LaYAgZn (F-43m), Ni substituting for Ag, 1 in 8 by r2SCAN meta-GGA -> lattice constant a 7.371 Å, mean distance from the doped site to its 8 nearest neighbours 3.069 Å, change in volume per atom -1.476 %
Rb2NaCrF6 (Fm-3m), (110) surface, 11.9 Å film by r2SCAN meta-GGA -> net moment 0.3 μB/atom